Calculated properties

Formula	System	Functional	Remark	Average cation Bader charge in cation layer 1 (counted from the positive polar surface) [e]	Average cation Bader charge in cation layer 2 (counted from the positive polar surface) [e]	Average cation Bader charge in cation layer 3 (counted from the positive polar surface) [e]
free-standing (111) slab of polar orthorhombic (Pca21) HfO2 with 3 cation layers	polar axis: c, supercell: 1×2, negative-to-positive face transfer: 1 O²⁻ per 90 Å²	r²SCAN+rVV10	not checked against measurements	2.63	2.66	2.63